[r2SCAN meta-GGA] La₂CuAlS₅ (#36): highest lattice vibrational frequency = 443 cm⁻¹, highest zone-center longitudinal optical phonon frequency = 443 cm⁻¹, average phonon frequency = 202 cm⁻¹, Debye characteristic temperature from the first moment of the phonon spectrum = 387 K, largest gap in the phonon spectrum = 16 cm⁻¹, vibrational energy at 0 K = 37.5 meV/atom
[r2SCAN + spin-orbit coupling] Ag2HgSiTeSe3 (Cm) (remark: The undoped crystal's own electrons and holes change the coefficient by 10 μV/K or more up to 10¹⁹ per cm³ at 600 K and up to 10²⁰ at 900 K, and the second set's often at heavier doping and lower temperature too. Those values, of which some even have their sign reversed, hang on the gap, and on giving electrons and holes the same relaxation time. r2SCAN usually makes a gap too narrow. HSE06 gives these bands a gap of 0.81 eV): electrical conductivity per relaxation time σ/τ of the undoped material at room temperature = 0.0039 ×10¹⁸ per Ω m s, electrical conductivity per relaxation time σ/τ of the undoped material at 600 K = 0.23 ×10¹⁸ per Ω m s, electrical conductivity per relaxation time σ/τ of the undoped material at 900 K = 1.1 ×10¹⁸ per Ω m s
[r2SCAN+U] Ba₂Fe₂Ti₄O₁₃ (#12), temperature: 600 K: intragranular κ_lat along the a axis (grain size 100 nm) = 1.6 W/(m·K), b-axis lattice thermal conductivity of a single 100 nm grain = 2.7 W/(m·K), κL along c in a single 100 nm grain = 2.0 W/(m·K)
[r2SCAN and PBEsol+U] MnTiVSe₂S₂ (#8) (remark: signs depend on the cell's orientation): piezoelectric coefficient d31 = 0.0 pC/N, piezoelectric coefficient d32 = 1.7 pC/N, piezoelectric coefficient d33 = -3.6 pC/N, piezoelectric coefficient d35 = -5.5 pC/N
[r2SCAN+U and HSE06] RbMnF₄ (#14): static k value = 6.4
[r2SCAN meta-GGA] Ca2ScGaS5 (Cmc21) (remark: without LO-TO splitting): highest phonon wavenumber at q = 0 (without LO–TO splitting) = 422 cm⁻¹
[r2SCAN and HSE06] Cs₂NiFe(CN)₆ (dicesium nickel ferrocyanide) (#225): optical dielectric constant = 2.99, ε_ionic = 3.81, optical index n = 1.73, n_max − n_min = 0.000, R (below Eg) = 0.071, αe = 25.3 Å³ per formula unit
[r2SCAN+rVV10] Ge₂Sb₂Te₅ (GST225) (#8) (remark: has imaginary modes; may be too low, without LO-TO splitting): highest lattice vibrational frequency = 176 cm⁻¹
[r2SCAN meta-GGA] CaHfWO6 (P-31c), at 300 K: median vg of heat-carrying phonons along the direction of lowest κ = 1.5 km s⁻¹, median lifetime of heat-carrying phonons along the direction of lowest thermal conductivity = 13 ps
[r2SCAN meta-GGA] Sr2YCu2GaO7 (Ima2), at 300 K: phonon frequency below which 50% of the heat is carried for a grain size of 100 nm = 82 cm⁻¹, phonon frequency below which 90% of the heat is carried for a grain size of 100 nm = 423 cm⁻¹
[r2SCAN + spin-orbit coupling] CaGa₂As₂O₇ (#155), conduction electrons: Seebeck coefficient S at T = 600 K and doping concentration 1e+18 cm⁻³ = -714 μV K⁻¹, Seebeck coefficient S at T = 600 K and doping concentration 1e+19 cm⁻³ = -516 μV K⁻¹, Seebeck coefficient S at T = 600 K and doping concentration 1e+20 cm⁻³ = -317 μV K⁻¹, Seebeck coefficient S at T = 600 K and doping concentration 1e+21 cm⁻³ = -121 μV K⁻¹
[HSE06 + spin-orbit coupling] In₂AlAs₃ (#119): carrier concentration n = p in the undoped material at 600 K = 2.8e+14 per cm³, carrier concentration n = p in the undoped material at 900 K = 1.8e+16 per cm³
[r2SCAN meta-GGA] orthorhombic BaNi₂P₄: average self-force constant of Ba = 71 N/m, average self-force constant of Ni = 150 N/m, average self-force constant of P = 183 N/m
[r2SCAN meta-GGA] half-Heusler DyPdBi, temperature: 300 K: κph = 7.1 W/(m·K), isotopically pure lattice thermal conductivity = 7.2 W/(m·K), lattice thermal conductivity at a grain size of 100 nm = 4.5 W/(m·K), lattice thermal diffusivity = 4.3 mm²/s, CV/V = 1.64 MJ/(m³ K), mode-heat-capacity-weighted average anharmonic linewidth as a percentage of frequency = 0.78
[r2SCAN+rVV10] Cs₂AgVS₄ (#70), temperature: 300 K: intragranular κ_lat along the a axis (grain size 100 nm) = 0.59 W/(m·K), b-axis lattice thermal conductivity of a single 100 nm grain = 0.31 W/(m·K), κL along c in a single 100 nm grain = 0.27 W/(m·K)
[r2SCAN meta-GGA] Sm₃Cu₃Sb₄ (#220): average self-force constant of Sm = 97 N/m, average self-force constant of Cu = 87 N/m, average self-force constant of Sb = 116 N/m